Compound, Symmetry, Method, Remark, Result
Cu9Mg2Ca, "P6_3/mmc, hexagonal", DFT (r2SCAN), -, ratio of the second-largest to the largest principal plasma energy 0.70; solar absorption efficiency of a flat surface 21 %; light transmittance τv of a layer of thickness 10 nm under daylight illumination 38 %; localised surface plasmon Q factor (−ε1/ε2) for 633 nm light 1.58; power reflection coefficient at 633 nm 77 %; reflectance contrast between polarisations at 633 nm 6 points
PdSe2, C2/c, r²SCAN+rVV10, "only rough, in a semimetal", ratio of the second-largest to the largest principal plasma energy 0.69